Ca1 I3 Tl1, Pb at the Tl position (Pb_Tl) in a sheet, 1-in-6 replacement / DFT-LDA / ionization energy 3.84 eV
rhombohedral Cs1 F6 I1 (R-3), (11-20) surface, 12.2 Å slab / HLE16 / ionization energy 10.14 eV
AlVO4 (Cmcm), (110) surface, 9.1 Å film / HSE / ionization energy 8.92 eV
tetragonal ordered Mg₀.₂Cd₀.₈O (I-4), (100) surface, 11.8 Å slab / HSE / ionization energy 6.35 eV
In2Ga3P2Sb3 (Cm), (010) surface, 8.5 Å film / r2SCAN+D3(BJ)-ATM / ionization energy 5.06 eV
orthorhombic Ga1 In1 S2 Se1 (Cmc2₁), free-standing 2D crystal, 3 layers thick / r2SCAN+D3(BJ)-ATM / ionization energy 6.68 eV
NaCoF3 (Pnma), (100) surface, 11.2 Å film / HSE (remark: not the ground state) / ionization energy 6.90 eV
orthorhombic Ag1 In1 Se2 (Pna2₁), (010) surface, 17.1 Å slab / optB86b-vdW / ionization energy 5.60 eV
rhombohedral Br1 Cs1 O3 (R3m), (11-20) surface, 9.7 Å slab / HISS+SOC / ionization energy 7.99 eV
ordered Cd₀.₅Hg₀.₅Te, free-standing 2D crystal / HSE / ionization energy 6.00 eV
tetragonal Ga2 Se1 Si1 (I-42d), (110) surface, 8.0 Å slab / GGA-PBEsol / ionization energy 4.99 eV
monoclinic Bi1 P1 Sr2 Zn1 (P2₁/m), (010) surface, 8.9 Å slab / r²SCAN / ionization energy 4.06 eV
tetragonal ordered In₀.₂Ga₀.₈P₀.₄As₀.₆ (I-4m2), (100) surface, 6.0 Å slab / HISS / ionization energy 5.68 eV
rhombohedral Ca1 Sb2 Ti1 (R3m), (11-20) surface, 6.0 Å slab / HSE (remark: doubtful: this k-mesh is coarse for a metal) / ionization energy 3.63 eV
monoclinic Be1 Li1 N1 (P2₁/c), (001) surface, 7.1 Å slab / HISS / ionization energy 5.93 eV
monoclinic Al1 Na1 Se2 (C2/m), (001) surface, 16.9 Å slab / HSE / ionization energy 6.86 eV